First-principles data

- B2 RhAl, Cu substitutional on Rh (Cu_Rh), substituted fraction x = 1/16: r2SCAN+SOC DOS within ~0.4 eV of E_F 0.327 states/eV per atom
- NbWMo₂S₈ (P-6m2, #187), In substitutional on Mo (In_Mo), substituted fraction x = 1/8: GFN1-xTB (tight binding) (remark: doubtful: it relaxed to a cell whose proportions differ from the given one's by over 8%) DOS within ~0.4 eV of E_F 0.389 states/eV per atom
- ZrN (P63/mmc), neutral N vacancy, 36-atom cell: DFT-r2SCAN DOS within ~0.4 eV of E_F 0.274 states/eV per atom
- Ag₉Ga₂Sn (P-3m1, #164): optB86b-vdW DOS within ~0.4 eV of E_F 0.318 states/eV per atom
- NbVN₂ (P-6m2, #187): DFT (LDA) DOS within ~0.4 eV of E_F 0.220 states/eV per atom
- Cd₃GeS₄ (R3m, #160), Ga substitutional on Ge (Ga_Ge), substituted fraction x = 1/4: DFT-PBEsol DOS within ~0.4 eV of E_F 0.102 states/eV per atom
- Mn₂CoNiP₂ (P2₁/m, #11), Fe substitutional on Mn (Fe_Mn) (site 1 of 2), 25% Fe doping: DFT (LDA) DOS within ~0.4 eV of E_F 0.760 states/eV per atom, spin polarisation near the Fermi level -36.28 %, net spin magnetisation per cell 8.225 μB, max. atomic spin moment m_s 2.181 μB
- WMoAl10 (P312), neutral W-on-Al antisite (site 4 of 5), 36-atom cell: DFT (LDA) DOS within ~0.4 eV of E_F 0.293 states/eV per atom
- NbWS₂Se₂ (P3m1, #156), Sb substitutional on Se (Sb_Se) (next to 3 Nb), 12.5% Sb doping: DFT (LDA) DOS within ~0.4 eV of E_F 0.350 states/eV per atom
- Ti₂W₃CN₄ (P3m1, #156), neutral vacant Ti site (Va_Ti) (site 1 of 2), supercell of 40 atoms: optB88-vdW DOS within ~0.4 eV of E_F 0.297 states/eV per atom
- Cr₃Ge (Pm-3n, #223), vanadium substitutional on Cr, 8.33% V doping: r2SCAN+rVV10 DOS within ~0.4 eV of E_F 0.683 states/eV per atom
- Pt2Cu2TeS3 (I4/mmm): DFT-PBE DOS within ~0.4 eV of E_F 0.532 states/eV per atom
- CoNiSi₄ (P4/mmm, #123), Ga substitutional on Co (Ga_Co), substituted fraction x = 1/4: AM05 DOS within ~0.4 eV of E_F 0.298 states/eV per atom
- HfTiSi4 (Amm2), Ga substituting for Si (site 3 of 4), 25% Ga: r2SCAN+rVV10 DOS within ~0.4 eV of E_F 0.283 states/eV per atom
- C15 TaV2 (Fd-3m): TPSS (remark: doubtful) DOS within ~0.4 eV of E_F 1.020 states/eV per atom
- ordered W₀.₂₅Mo₀.₇₅ (Cmmm, #65): r2SCAN+rVV10 DOS within ~0.4 eV of E_F 0.548 states/eV per atom
- ordered W₀.₅Mo₀.₅B₂ (R3m, #160): DFT-PBE DOS within ~0.4 eV of E_F 0.278 states/eV per atom
- Ba3Al2Si2 (Immm): DFT-r2SCAN DOS within ~0.4 eV of E_F 0.427 states/eV per atom
- Nb₂AlC MAX phase, neutral vacant Nb site (Va_Nb), supercell of 32 atoms: DFT-PBE DOS within ~0.4 eV of E_F 0.403 states/eV per atom
- HfTaNb2N4 (Pmm2), neutral Hf vacancy, 32-atom cell: vdW-DF-C09 DOS within ~0.4 eV of E_F 0.299 states/eV per atom
- IrPt (P4/mmm, #123): LDA (VWN) DOS within ~0.4 eV of E_F 1.294 states/eV per atom, polarization-averaged intraband plasma energy 8.678 eV, Drude plasma frequency for light polarized in the basal plane 8.467 eV, c-axis Drude plasma frequency 9.084 eV, ρ_0λ averaged over transport directions 3.936 10⁻¹⁶ Ω m², bulk resistivity × MFP, basal plane 4.152 10⁻¹⁶ Ω m²
- 6R-CaSi₂ (R-3m, #166), Sn substitutional on Si (Sn_Si) (site 1 of 2), substituted fraction x = 1/16: DFT (LDA) (remark: doubtful) DOS within ~0.4 eV of E_F 0.199 states/eV per atom
- delta′-Ti₂N, neutral Ti interstitial (Tiᵢ), supercell of 30 atoms: DFT-PBEsol DOS within ~0.4 eV of E_F 0.552 states/eV per atom
- PtPdTe₂Se₂ (Pm, #6), I substitutional on Te (I_Te) (next to 2 Pd and 1 Pt), substituted fraction x = 1/8: DFT-r2SCAN DOS within ~0.4 eV of E_F 0.337 states/eV per atom
- TiCoNiSi₆ (P3m1, #156), neutral vacant Ti site (Va_Ti), supercell of 36 atoms: AM05 DOS within ~0.4 eV of E_F 0.309 states/eV per atom
- BaSrRhO₄ (I4mm, #107): DFT-PBEsol DOS within ~0.4 eV of E_F 0.522 states/eV per atom, spin polarisation near the Fermi level -11.47 %, max. atomic spin moment m_s 0.252 μB
- Nb₄C₃Si (P6₃/mmc, #194), Sb substitutional on Si (Sb_Si), 16.7% Sb doping: DFT-PBE DOS within ~0.4 eV of E_F 0.423 states/eV per atom
- Pa (Fm-3m, #225), substitutional Hf impurity (Hf_Pa), substituted fraction x = 1/27: DFT-PBEsol DOS within ~0.4 eV of E_F 1.893 states/eV per atom
- FeB-type HfSi (Pnma): DFT-r2SCAN DOS within ~0.4 eV of E_F 0.253 states/eV per atom
- TaW₂Si₆ (C2/m, #12), vanadium substitutional on Ta, substituted fraction x = 1/5: DFT-r2SCAN DOS within ~0.4 eV of E_F 0.222 states/eV per atom
- TaMoS4 (P-6m2), Nb substituting for Ta, 1 in 4: PBE+D3(BJ) DOS within ~0.4 eV of E_F 0.335 states/eV per atom
- Ta₃MoO₆ (R3, #146): vdW-DF DOS within ~0.4 eV of E_F 0.543 states/eV per atom